First-principles data

We ran vdW-DF3-opt2 on 1T-zirconium diselenide and found that its volume is 25 Å³/atom.

We ran r²SCAN on LiMnH3 (Pmmn) and found that its volume is 7 Å³/atom.

We ran r2SCAN+U on ZnMo2O4 (Fd-3m) and found that its volume is 12 Å³/atom.

When DyPt2Si2 (I4/mmm) is calculated with r²SCAN, the volume is 17 Å³/atom.

We ran r²SCAN on Rb2CN2 (rubidium carbodiimide) (C2/m) and found that its volume is 21 Å³/atom.

We ran r²SCAN on LiScSe2 (R-3m) and found that its volume is 21 Å³/atom.

When FeAl6Si2 (P-62m) is calculated with r²SCAN, the volume is 15 Å³/atom.

When FeSiB (Cmcm) is calculated with r²SCAN, the volume is 10 Å³/atom.